| Compound | Symmetry | System | Theory | Remark | Result |
|---|---|---|---|---|---|
| YScAsSe | R3m | neutral Se vacancy, 52-atom cell | HISS | - | near-Fermi-level density of states (DOS, window half-width ≈ 0.4 eV) 0.415 states/eV per atom |
| CsZnI3 | C2/m | - | WC | doubtful: it includes the strain energy of another functional's geometry | formation energy from the elements -1.16 eV per atom |